Computed values

compound & case & theory & TS distance between the Ga and As atoms that become bonded [angstrom] & TS distance between the C and As atoms that become bonded [angstrom] & d(Ga–C) at the TS (bond cleaved) [angstrom] & ν$_i$(TS), lower bound [cm^-1] \\
\hline
pristine GaAs(001) c(4×4)β & reaction Ga(C2H5)3(g) → Ga(C2H5)2* + C2H5* (dissociative adsorption) at the two atoms of one dimer (bare As and bare As), middle dimer of the dimer group, 1.28 nm² slab cell & r2SCAN+rVV10 & 4.13 & 2.32 & 2.46 & 197 \\